Compound; Symmetry; Case; Method; Remark; Result
C6I2N4Se2; P21/c; at 6 GPa; r2SCAN meta-GGA; -; density of states within about 0.4 eV of the Fermi energy 0.154 states/eV per atom
Sn2CuNi8Co; P3m1; -; HISS; doubtful: the cell isn't fully relaxed; "density of states within about 0.4 eV of the Fermi energy 0.241 states/eV per atom; spin polarisation in the vicinity of the Fermi level 20.99 %; maximum spin magnetic moment on a single atom 2.423 μ_B"
PtSn2VS8; P2/m; -3.6% uniaxial strain along [100]; r²SCAN+rVV10; -; "density of states within about 0.4 eV of the Fermi energy 0.269 states/eV per atom; spin polarisation in the vicinity of the Fermi level 56.30 %; maximum spin magnetic moment on a single atom 1.258 μ_B; strain energy per atom 10.56 meV per atom; stress along the uniaxial loading direction (positive for tension) -4.500 GPa"
Ti4BC; Imma; at 16 GPa; AM05; -; density of states within about 0.4 eV of the Fermi energy 0.673 states/eV per atom